Calculated properties

bare Pt(111) versus amorphous SiO2 with 4.1 OH per nm², initial uptake of tricarbonyl(trimethylenemethane)ruthenium after the inhibitor (dimethylamino)trimethylsilane (100 Pa; a layer with a one-molecule gap in each cell wherever it stays), precursor at 10 Pa; transition-state theory on rev-vdW-DF2//r2SCAN+rVV10 (no better than guessing on published processes) (remark: this method missed its lab check on sticking probabilities; first steps on ideal surfaces, not a film's selectivity; one patch of a glass that a learned potential made; the reference surface relaxed to a lower form; the slab has a lower form; this approach missed its lab check on selectivity; uptake on Pt(111) may be too high; uptake on SiO2 is rough); log10[uptake rate on Pt(111) / uptake rate on SiO2] at 150 °C: 20.2